We ran GGA-PBEsol on Y-doped tetragonal (P42/nmc) HfO2 with Y on 6.25% of cation sites and compensating vacancies on 1.56% of O sites (no applied stress, one SQS realization with cell contents Hf30Y2O63) (remark: the same calculation in r2SCAN+rVV10 missed its lab check) and found that its energy relative to the polar Pca21 phase is 37.5 meV per formula unit.